Computed values

ZnMn3O7 (R-3) by DFT (r2SCAN) → cell volume per atom 10.6 Å^3/atom
BiMgSbTeO8 (C2), temperature: 300 by hybrid DFT (HSE06) → κL along c at 300 K (HSE06, phonon BTE) 7.66 W/mK